Simulation summary

Y4InZn (P4/mmm); OFR2; E_f -0.31 eV/atom
PbGe3Si2N8 (R-3m); r2SCAN meta-GGA (remark: without LO-TO splitting); highest Γ-point phonon frequency 837 cm^-1
YScIn2N4 (P4mm), -1% biaxial strain in the (001) plane; HISS; calculated minimum direct band gap 2.277 eV; ΔE vs. the undeformed cell 2.677 meV/atom; average in-plane normal stress (+ tensile, − compressive) -3.452 GPa
Hf3PbO8 (Immm), -3% biaxial strain in the (001) plane, other dimensions held; HSE06 hybrid DFT; calculated minimum direct band gap 3.599 eV
Au2Al2Se3S (Pm); rVV10; lowest q = 0 optical phonon frequency ν_opt (minus sign if imaginary) 41.14 cm^-1
CsBC (P6_3/mmc); HSE06 hybrid DFT; calculated E_gap 0.39 eV
L21 CrCo2Al, +1% biaxial strain in the (001) plane; HSE06 hybrid DFT; net magnetic moment μ 0.75 Bohr magnetons per atom [lab value: unstrained CrCo2Al (Fm-3m): saturation moment per atom 0.325 μB (low temperature compared to Tc, SQUID magnetometry)]
MgZnCdBeSe4 (I-4); DFT (PBEsol) (remark: without LO-TO splitting); highest Γ-point phonon frequency 480 cm^-1
CsTl2I3 (P-3m1), on the lattice of CsK2I3; r2SCAN meta-GGA; lowest q = 0 optical phonon frequency ν_opt (minus sign if imaginary) 26.45 cm^-1
BaCaBiBr (R-3m); r2SCAN meta-GGA; density ρ 4.858 g/cm^3; mean nearest-neighbor separation 3.240 Å; lattice parameter along the a axis 5.304 Å; cell parameter along the c axis 39.25 Å; average nearest-neighbor distance at the 4-coordinate Bi site 3.224 Å
CaSn2 (Fd-3m); r2SCAN meta-GGA; density ρ 5.357 g/cm^3; mean nearest-neighbor separation 3.301 Å; lattice parameter along the a axis 8.828 Å; average nearest-neighbor distance at the 6-coordinate Sn site 3.121 Å
Bi2O2Te (I4/mmm), -0.8% biaxial strain in the (110) plane; DFT (PBEsol); density of electronic states g(E) within roughly 0.2 eV on either side of the Fermi level 0.054 states/eV per atom; ΔE vs. the undeformed cell 1.234 meV/atom; average in-plane normal stress (+ tensile, − compressive) -1.281 GPa
TlK4CuO2S (P4/mmm); DFT-LDA (remark: without LO-TO splitting); highest Γ-point phonon frequency 633 cm^-1
Hf2RhAu3 (P4mm), +0.5% uniaxial strain along [110]; TM; volume 17.5 A^3/atom
K2TlInBr4 (P2/m); GW (G0W0@r2SCAN); calculated E_gap 4.64 eV
ZnHg4Se4Te (I-4m2); HISS; volume 28.6 A^3/atom
InGaB2N4 (I-42m), +0.8% biaxial strain in the (110) plane; DFT (PBEsol) (remark: without LO-TO splitting); highest Γ-point phonon frequency 888 cm^-1
Cs3SeO4H (P-43m), on the lattice of Cs3SO4H; MACE-MPA-0 (machine-learned potential) (remark: without LO-TO splitting); highest Γ-point phonon frequency 748 cm^-1
B5N3P2 (Imm2); DFT-LDA; E_f -0.74 eV/atom
Cu2HgPbS4 (I-42m), at 4 GPa; SevenNet-0 (machine-learned potential); volume 21.6 A^3/atom
As2Se3 (C2/m); vdW-DF3-opt2; calculated minimum direct band gap 0.646 eV [lab value: As2Se3 (phase not stated): smallest direct gap 2.0 eV (single crystal, 300 K, optical absorption)]
K2RhO2F (P-3m1); r2SCAN+D3(BJ); total (electronic + ionic) dielectric constant 7.5
ZrTiPt2Si2 (P-4m2), -0.8% biaxial strain in the (100) plane; DFT (PBEsol) (remark: doubtful); average ε_∞ 17.22; n_avg (long-wavelength limit, mean over directions) 4.150
NiSnO3 (R3c); HLE16 (remark: not the ground state; doubtful); m_h* (harmonic average over directions) 6.463 m0
LuH2S2Cl (P2_1/m); HSE06 hybrid DFT (remark: without LO-TO splitting); highest Γ-point phonon frequency 2710 cm^-1
Ca6Se3TeS2 (C2/m); r2SCAN meta-GGA; volume 26.2 A^3/atom
KHIBr (P6_3mc); r2SCAN+D3(BJ); m_e* 0.43 m0
ZrPtIn (F-43m); DFT (PBEsol); lowest q = 0 optical phonon frequency ν_opt (minus sign if imaginary) 143.3 cm^-1; average linear CTE at 300 K 7.880 ×10⁻⁶ K⁻¹; Grüneisen parameter at 300 K 1.635
AgMg2GaTe4 (I-42m); r2SCAN meta-GGA; calculated E_gap 1.73 eV
AlB2N3 (Cmc2_1), +2% biaxial strain in the (001) plane; PET-OMat-S (machine-learned potential); directionally averaged lattice thermal conductivity κ_L at 300 K 69.08 W m⁻¹ K⁻¹; isotropic average of the lattice thermal conductivity tensor at 300 K in the absence of isotopic disorder 71.72 W m⁻¹ K⁻¹
Na4AuHCl2 (P2/m); PBEsol+D3; m_e* 0.27 m0
Sc2RuPd (P4/mmm); MACE-MPA-0 (machine-learned potential); E_f -0.82 eV/atom